First-principles data

1. ZrPtCu4 [F-43m]: r2SCAN interband ε2 (3 eV) 18, interband ε2 (5 eV) 9.5
2. Y2Co2Te [P6_3/mmc]: r2SCAN interband ε2 (3 eV) 12, interband ε2 (5 eV) 8.2
3. Mg2Cu [Fddd]: r2SCAN interband ε2 (3 eV) 4.5, interband ε2 (5 eV) 2.0
4. ScNiIr [Imma]: r2SCAN interband ε2 (3 eV) 13, interband ε2 (5 eV) 8.9
5. BaPd3Ag2 [P6/mmm]: r2SCAN interband ε2 (0.5 eV) 14, interband ε2 (0.75 eV) 7.3, interband ε2 (1 eV) 13, interband ε2 (1.25 eV) 21, interband ε2 (1.5 eV) 25, interband ε2 (2 eV) 22
6. Ca2Pd4InSn3 [P-4m2]: r2SCAN interband ε2 (3 eV) 4.8, interband ε2 (5 eV) 6.1
7. HfPdAg [Cmcm]: r2SCAN interband ε2 (3 eV) 11, interband ε2 (5 eV) 13
8. MgPd5Au2 [Pbam]: r2SCAN interband ε2 (3 eV) 11, interband ε2 (5 eV) 4.9
9. Ni3Cu [Cmmm]: r2SCAN interband ε2 (3 eV) 10, interband ε2 (5 eV) 4.5
10. NbNi12Sn3 [P4/mmm]: r2SCAN interband ε2 (3 eV) 13, interband ε2 (5 eV) 8.0
11. Ag4Zn3Ga [P4/mmm]: r2SCAN interband ε2 (3 eV) 7.8, interband ε2 (5 eV) 3.0
12. Nb3Ni2Pt3 [Immm]: r2SCAN interband ε2 (3 eV) 19, interband ε2 (5 eV) 11
13. YIn2 [P6/mmm]: r2SCAN interband ε2 (0.5 eV) 25, interband ε2 (0.75 eV) 39, interband ε2 (1 eV) 35, interband ε2 (1.25 eV) 33, interband ε2 (1.5 eV) 29, interband ε2 (2 eV) 26
14. Sr2Cu3 [Cmcm]: r2SCAN interband ε2 (0.5 eV) 51, interband ε2 (0.75 eV) 33, interband ε2 (1 eV) 27, interband ε2 (1.25 eV) 19, interband ε2 (1.5 eV) 13, interband ε2 (2 eV) 11
15. Sr3Fe2NbO9 [P-3m1]: r2SCAN+U interband ε2 (0.5 eV) 11, interband ε2 (0.75 eV) 11, interband ε2 (1 eV) 3.4, interband ε2 (1.25 eV) 3.2, interband ε2 (1.5 eV) 2.8, interband ε2 (2 eV) 1.3
16. La2SiP4 [P2_1/m]: r2SCAN interband ε2 (0.5 eV) 5.1, interband ε2 (0.75 eV) 8.0, interband ε2 (1 eV) 5.3, interband ε2 (1.25 eV) 4.4, interband ε2 (1.5 eV) 3.6, interband ε2 (2 eV) 4.6
17. Ba2Mg4Ge3Bi [P-4m2]: r2SCAN interband ε2 (0.5 eV) 4.8, interband ε2 (0.75 eV) 6.6, interband ε2 (1 eV) 4.4, interband ε2 (1.25 eV) 4.1, interband ε2 (1.5 eV) 6.0, interband ε2 (2 eV) 14
18. Sr2CaPd3Sb4 [P-4m2]: r2SCAN+rVV10 interband ε2 (0.5 eV) 54, interband ε2 (0.75 eV) 29, interband ε2 (1 eV) 21, interband ε2 (1.25 eV) 15, interband ε2 (1.5 eV) 7.6, interband ε2 (2 eV) 7.3
19. Ba2Pd3PtAs4 [P-4m2]: r2SCAN interband ε2 (3 eV) 7.6, interband ε2 (5 eV) 7.3
20. Y6Ge3AsS2 [C2/m]: r2SCAN interband ε2 (3 eV) 7.8, interband ε2 (5 eV) 7.6
21. Sc5GeTe5 [C2/m]: r2SCAN+rVV10 interband ε2 (3 eV) 10, interband ε2 (5 eV) 7.3
22. Ba2CaGa3Sn4 [P-4m2]: r2SCAN interband ε2 (3 eV) 15, interband ε2 (5 eV) 5.4
23. ScPd2Si2 [I4/mmm]: r2SCAN interband ε2 (0.5 eV) 36, interband ε2 (0.75 eV) 31, interband ε2 (1 eV) 29, interband ε2 (1.25 eV) 22, interband ε2 (1.5 eV) 15, interband ε2 (2 eV) 13
24. BaNiRhP2 [I-4m2]: r2SCAN interband ε2 (0.5 eV) 46, interband ε2 (0.75 eV) 22, interband ε2 (1 eV) 17, interband ε2 (1.25 eV) 13, interband ε2 (1.5 eV) 6.6, interband ε2 (2 eV) 6.2
25. ScGa3 [P6_3/mmc]: r2SCAN interband ε2 (0.5 eV) 47, interband ε2 (0.75 eV) 46, interband ε2 (1 eV) 46, interband ε2 (1.25 eV) 56, interband ε2 (1.5 eV) 43, interband ε2 (2 eV) 38
26. BaVP [P4/nmm]: r2SCAN+rVV10 interband ε2 (3 eV) 7.5, interband ε2 (5 eV) 8.3
27. HoAlGe [Cmcm]: r2SCAN interband ε2 (3 eV) 19, interband ε2 (5 eV) 10
28. CaYPdAg [F-43m]: r2SCAN interband ε2 (0.5 eV) 26, interband ε2 (0.75 eV) 7.0, interband ε2 (1 eV) 3.8, interband ε2 (1.25 eV) 6.0, interband ε2 (1.5 eV) 11, interband ε2 (2 eV) 7.8
29. Ag2AuZn3 [Fmmm]: r2SCAN interband ε2 (3 eV) 9.0, interband ε2 (5 eV) 3.4
30. CuZnF6 [R-3]: r2SCAN interband ε2 (3 eV) 2.8, interband ε2 (5 eV) 0.88
31. Mg4PdCu [I422]: r2SCAN interband ε2 (0.5 eV) 132, interband ε2 (0.75 eV) 38, interband ε2 (1 eV) 24, interband ε2 (1.25 eV) 19, interband ε2 (1.5 eV) 19, interband ε2 (2 eV) 11
32. NiMnTe [F-43m]: r2SCAN interband ε2 (0.5 eV) 1.8, interband ε2 (0.75 eV) 1.7, interband ε2 (1 eV) 2.2, interband ε2 (1.25 eV) 5.5, interband ε2 (1.5 eV) 13, interband ε2 (2 eV) 12